First-principles data

- Zn4SeS3 (P-43m), Pd on Zn's site, an ordered alloy: DD-RSH-CAM distance from the Pd atom to its nearest neighbour, S (charge +1) 2.35 Å, displacement of the Pd atom from the lattice site (charge +1) 0.03 Å, distance from the Pd atom to its nearest neighbour, S (charge 0) 2.38 Å, displacement of the Pd atom from the lattice site (charge 0) 0.25 Å, distance from the Pd atom to its nearest neighbour, S (charge -1) 2.35 Å, displacement of the Pd atom from the lattice site (charge -1) 0.41 Å